{"formula": "barium thiosilicate", "sg": "Ama2, no. 40", "xc": "hybrid DFT (HSE06)", "formation energy per atom [eV/atom]": -1.8}
{"formula": "LiYS2", "sg": "P-3m1, no. 164", "xc": "hybrid DFT (HSE06)", "cell length a [Å]": 3.840, "c-axis length [Å]": 6.450, "mass density [g/cc]": 3.226, "average nearest-neighbor distance [Å]": 2.735}
{"formula": "RhCu2Al3", "sg": "Cmmm", "xc": "hybrid DFT (HSE06)", "remark": "doubtful: it includes the strain energy of another functional's geometry", "formation energy per atom [eV/atom]": -0.6}
{"formula": "ordered Ba0.8Ca0.2Te", "sg": "I4/mmm, no. 139", "case": "+0.8% equibiaxial strain in (110)", "xc": "PBE0", "lowest zone-centre optic mode frequency (negative when imaginary) [1/cm]": 26.82}